Calculated properties

Compound & System & Method & Remark & Adsorption energy difference from the bare surface (positive if weaker) [eV] \\
\hline
COOH on Mo(110) with preadsorbed ethylbenzene (1.7 molecules/nm²) & 1.75 nm² cell, PhEt: ethylbenzene & r²SCAN+rVV10//rev-vdW-DF2 & the same calculation in rev-vdW-DF2 missed its lab check on clean surfaces; the search may have missed a lower arrangement of the layer; the clean surface's cell may differ in width & -0.09 \\
Ru(dmbd)(CO)3 adsorbed on Ru(0001) precovered with 10.1 H per nm² & 1.59 nm² cell, dmbd: 2,3-dimethylbutadiene & RPBE//rev-vdW-DF2 & the same calculation in rev-vdW-DF2 missed its lab check on clean surfaces; a ligand is bound by another atom than usual; an adsorbed state may be short-lived; the search may have missed a lower arrangement of the layer & 0.65 \\